First-principles data

Mo(110), with half a layer of O in threefold hollows (2×1), surface Mo atom (bonded to O, H and 10 Mo, and to O of the adsorbate; 1.2 Å below the adsorbate-free surface's top heavy atom) beside the adsorbed product of the step H2O → OH* + H* (H2O dissociates at a bond to H), coverage 0.89 per nm²; r2SCAN+rVV10 (remark: the product may have lower forms); internuclear distance of the molybdenum-oxygen bond: 2.07 angstrom; internuclear distance of the molybdenum-hydrogen bond: 2.10 angstrom; minimum bond distance r_min(Mo–Mo): 2.65 angstrom; longest Mo-Mo bond distance: 3.17 angstrom; length of the Mo-O bond to the adsorbed species: 2.10 angstrom
free pair of neutral aluminum and yttrium atoms, lowest-lying state found, taken as positive with the positive pole at Y; scalar-relativistic r2SCAN; dipole moment at a separation of 0.5 Å: 3.28 D; dipole moment at a separation of 0.6 Å: 3.87 D; dipole moment at a separation of 0.7 Å: 4.02 D; dipole moment at a separation of 0.8 Å: 3.83 D; dipole moment at a separation of 0.9 Å: 4.73 D; dipole moment at a separation of 1 Å: 4.02 D
H2O adsorbed on Mo/N-terminated β-Mo2N(001); detailed balance with unit sticking on optB88-vdW//rev-vdW-DF2 (remark: the same calculation in rev-vdW-DF2 missed its lab check on binding energies); base-10 logarithm of the desorption rate constant in s⁻¹ at 200 °C: 7.1; base-10 logarithm of the desorption rate constant in s⁻¹ at 300 °C: 8.4; base-10 logarithm of the desorption rate constant in s⁻¹ at 400 °C: 9.4
transition state of the gas-phase reaction CoCp2 + Si(OH)(NH2)3 → Co(OSi(NH2)3)Cp + CpH, quartet path; second reactant: a molecular model of a silanol on nitride; surface modeled: silicon nitride; ωB97X-D3(BJ) (remark: another of the model's groups binds in the highest saddle, which may lie too low); distance between the Co and C atoms of the bond being broken: 2.50 angstrom; Mayer bond order (MBO) of the Co–C bond being broken: 0.55; distance between the H and O atoms of the bond being broken: 1.32 angstrom; Mayer bond order (MBO) of the H–O bond being broken: 0.30; d(Co–O) of the forming bond: 2.10 angstrom; Mayer bond order of the incipient Co···O bond: 0.40
bare Ru(0001), one impact of a neutral 5 eV H atom, incident along the normal, aimed at a point 0.1 Å from the highest Ru atom, on a line that passes 0.10 Å from Ru at the top and 1.48 Å from Ru 2.0 Å below the top, slab at 0 K; r2SCAN molecular dynamics (remark: not checked against measurements; one trajectory, not a mean; leaves out the loss to the electrons, which may be larger); polar emission angle of reflected hydrogen, measured from the target normal: 13 degrees; scattering angle of reflected H relative to the incident direction: 167 degrees
HfO2/SiO2 gate stack on Si(001), model's 2 O atoms bonded to two Si and one Hf in the amorphous SiO2 on the channel's lower face in a stack; PBEsol on HSE06 geometries (remark: atoms' shifts narrowly missed their lab check; one small model of the interface; includes this model's interface dipole); average initial-state O 1s core-level shift relative to the mean binding energy inside the amorphous SiO2 on the top surface of the channel: 0.81 eV; lowest O 1s binding energy shift in the initial-state approximation with respect to the average line position within the amorphous SiO2 on top of the channel: 0.72 eV; maximum initial-state O 1s core-level shift relative to the mean line inside the amorphous SiO2 on the upper face of the channel: 0.91 eV
amorphous SiO2 surface with 4.1 F atoms per nm², reaction BuSH → SBu* + H* (by S-H scission, opening one of the surface's Si-O bonds; BuSH = butanethiol), 1.45 nm² supercell; r2SCAN+rVV10 (remark: this method missed its lab check on barriers; an unconfirmed saddle; one patch of a glass that a learned potential made; the slab has a lower form); reaction barrier from the adsorbed state: 1.65 eV; ΔETS (vs. separated reactants): 0.99 eV
a-SiC:H (42 at.% H, Si40C44H60), reaction Si-CH3 + H2 → Si-H + CH4 of one molecule with one Si-CH3 bond, at one 1.88 Å bond picked as typical, with the attacked Si bonded to 4 C, and the leaving C to 3 H and 1 Si at angles of 109°, 112° and 113° to the bond, at the transition state; r2SCAN+rVV10 (remark: the glass is a bond-switching model; other bonds change too); Bader atomic charge Q of the attacked silicon centre: 2.70 e; net Bader charge on the departing C: -0.50 e; Bader effective charge of the attacking H atom from the molecule: -0.55 e; Bader charge of the transferred hydrogen: 0.10 e
zinc-blende SiC, oxygen–vacancy defect pair (O_C–V_Si), 3C polytype, charge -1, spin 1/2, about Cs symmetry, nucleus: Si with 4 C at 1.83 to 1.91 Å, 1.83 Å from the atom with the most spin; PBEsol on HSE06 geometries (remark: not a gapped ground state in this method); integrated spin magnetization in the atom's Voronoi volume: 0.007 electrons
the gas-phase dissociation SeOF3 → SeOF2 + F; B2GP-PLYP-D3(BJ)//ωB97X-D3(BJ) (remark: not checked against measurements); energy required to break the bond at T = 0 K: 0.73 eV
gaseous GaBr, name: gallium monobromide; ωB97M-V//ωB97X-D3(BJ) (remark: not checked against measurements); AIE: 9.60 eV; vertical first electron affinity: 0.14 eV; adiabatic electron affinity EA_ad: 0.28 eV; negative-ion vertical detachment energy: 0.39 eV
a-In–Ga–Zn–O with cation ratio In:Ga:Zn = 2:1:1, In atom (bonded to 4 O; to 5 O without the defect; 2.70 Å from the defect) at an O vacancy holding two H (charge +2; as one H on metal and a hydroxyl; the missing O was bonded to 4 In; nearest metals In at 2.0 Å, In at 2.3 Å, In at 2.4 Å, In at 2.7 Å and In at 3.6 Å); LAK on r2SCAN geometries (remark: such values missed their lab check, which had only other elements; a learned potential made the glass); ¹¹⁵In quadrupolar coupling constant C_Q: -251 MHz
a-InGaZnO4 (cooling rate 270 K/ps), O atom (bonded to 2 In and 1 Ga; 3.10 Å from the defect) at an O vacancy (charge 0; the missing O was bonded to 1 In, 1 Ga and 1 Zn; nearest metals Zn at 1.3 Å, Ga at 2.0 Å, In at 2.4 Å, Ga at 3.2 Å and Ga at 3.5 Å); DFT (r2SCAN) (remark: such values missed their lab check; a learned potential made the glass); nuclear quadrupole coupling constant C_Q of ¹⁷O: 4.54 MHz; asymmetry parameter η of the electric field gradient tensor: 0.30
polar orthorhombic (Pca21) Hf0.5Zr0.5O2 with Ni on 9.38% of the cation sites and compensating vacancies on 4.69% of the O sites, stress-free, one quasi-random Zr15Hf14Ni3O61 cell, uniform polarization reversal with oxygen crossing the cation planes, through Pbcm; HSE06 on r2SCAN+rVV10 geometries; computed band gap (at the transition state): 3.94 eV
the product complex of the gas-phase ligand exchange MoO2Cl2 + Al(C2H5)3 → MoO2(C2H5)Cl + Al(C2H5)2Cl, singlet; r2SCAN-D4//ωB97X-D3(BJ) (remark: not checked against measurements); enthalpy at 298 K with respect to the infinitely separated reactants: -171.0 kJ/mol
hydroxylated α-Al2O3(0001) slab carrying 15.3 bridging OH groups per square nanometer of surface, Si atom (in C8H11O2Si; bonded to 2 O and C, and to O of the surface) of the adsorbed product of the step O-H* + SiPh(OMe)3 → O-SiPh(OMe)2* + MeOH, at a coverage of 0.73/nm²; r2SCAN on r2SCAN+rVV10 geometries (remark: the product may have lower forms); initial-state Bader charge of Si (no core hole): 3.11 e; atoms-in-molecules (AIM) charge on Si with the core vacancy present and its charge counted: 2.99 e; extra electrons in the adsorbate's Bader volumes with the core hole relative to the ground state (overestimate of charge transfer): 0.27
a-In–Ga–Zn–O with cation ratio In:Ga:Zn = 2:2:1, In atom (bonded to 7 O; to 6 O without the defect; 2.75 Å from the defect) at interstitial H (charge +1; as a hydroxyl; nearest metals In at 2.5 Å, In at 2.7 Å, In at 2.7 Å, In at 2.7 Å and Zn at 2.7 Å); HSE06 on r2SCAN geometries (remark: such values missed their lab check, which had only other elements; a learned potential made the glass; includes a lasting rearrangement of the glass; the sign means little, as η is near 1); ¹¹⁵In quadrupolar coupling constant C_Q: 123 MHz
clean W(110) surface, reaction Hf(NMe2)4 → C8H23HfN4* + H* (by C-H scission; Hf(NMe2)4 = tetrakis(dimethylamido)hafnium) at a full inhibitor layer of methanethiol (bound by MeSH → CH3S* + ½ H2; 8.1 per nm²), less one molecule per cell,, 1.48 nm² supercell; r2SCAN+rVV10 (remark: an unconfirmed saddle; the reference layer relaxed to a lower form); TS bond length of the reacting C–H pair: 1.75 angstrom; TS bond length of the reacting H–W pair: 2.05 angstrom; TS bond length of the reacting C–W pair: 3.42 angstrom
OH/H-terminated Si0.5Ge0.5(100) (OH on Si and H on Ge of each dimer, alternating sides along the row), surface Ge atom (bonded to H and 2 Ge, and to C of the adsorbate; 1.4 Å below the adsorbate-free surface's top heavy atom) beside reacted acetylacetone (enol) (inserted into a surface Ge-Si bond), at a coverage of 0.82/nm²; HSE06 ΔSCF on r2SCAN+rVV10 geometries (remark: one random arrangement of the alloy; a 3p hole stands in for the 3d one; other products may be lower); Ge 3d5/2 binding energy (referenced to the vacuum level of the adsorbate-free surface, calibrated to one measured line): 33.75 eV; Ge 3d5/2 binding energy shift relative to the substrate peak: 0.33 eV
wurtzite Al0.75Sc0.25N doped with Zr (12.5% of cation sites), charge-compensated by cation vacancies (4.17% of cation sites), fully relaxed, single Al28Sc12Zr6N48 SQS; r2SCAN+rVV10; mean Bader net atomic charge on aluminum: 2.49 e; mean Bader net atomic charge on zirconium: 2.32 e; mean Bader net atomic charge on scandium: 1.89 e; mean Bader net atomic charge on nitrogen: -2.22 e
CHOH adsorbed on the Co/Si-terminated CoSi2(110) surface; r2SCAN+rVV10//rev-vdW-DF2 (remark: the same calculation in rev-vdW-DF2 missed its lab check); formation energy (gas-phase references: CH4, H2O, H2): 1.43 eV
HfMoGe in Pnma, orthorhombic, r²SCAN geometry, b < a < c setting; r2SCAN with spin–orbit coupling; G/A (ballistic) across (001): 0.318 ×10¹⁵ S/m²; G/A (ballistic) across (100): 0.311 ×10¹⁵ S/m²; G/A (ballistic) across (010): 0.268 ×10¹⁵ S/m²; G/A (ballistic) across (110): 0.284 ×10¹⁵ S/m²; G/A (ballistic) across (101): 0.308 ×10¹⁵ S/m²; G/A (ballistic) across (011): 0.274 ×10¹⁵ S/m²
β-Si3N4 in P6_3/m, hexagonal, silicon interstitial, charge -1, spin 1/2, about Cs symmetry, nucleus: Si with 1 N at 2.08 Å and 1 Si at 2.28 Å, part of the defect and with the most spin; DD-PBE0 on HSE06 geometries (remark: the isotropic part lacks core polarization); isotropic hyperfine interaction with the ²⁹Si nucleus: 18.2 MHz; anisotropic part b of the silicon-29 hyperfine interaction (where A∥ = a + 2b): -81.3 MHz
adsorbed MoOCl4 on amorphous HfO2 at an OH coverage of 6.7 groups per nm², molecular adsorption, coverage 0.84 nm⁻²; r2SCAN+rVV10 (remark: one small patch, and a learned potential made the glass; at best metastable, as a reacted form is lower in r2SCAN+rVV10; a bond of the surface opens); surface distortion energy: 2.38 eV; deformation energy of the adsorbate: 2.48 eV; E_int between the deformed adsorbate and surface: -7.02 eV; non-local van der Waals contribution to the adsorption energy: -0.61 eV; adsorption ΔZPE: 0.02 eV; highest-frequency harmonic mode of the adsorbate: 987 cm⁻¹